At the r²SCAN level, interstitial O near the interface of amorphous La2O3 on amorphous SiO2 (1.8 Å into the amorphous La2O3 from interface 1, bonded to 4 La at charge +2, bonded to 4 La at charge -2) (remark: one site in one model; the defect moves or rebonds away from this site; not converged with the cell's size; its depth differs with its charge; the same calculation in HSE06 missed its lab check) shows an E<sub>t</sub> − E<sub>v</sub> (+2/0), a-La<sub>2</sub>O<sub>3</sub> of 0.60 eV.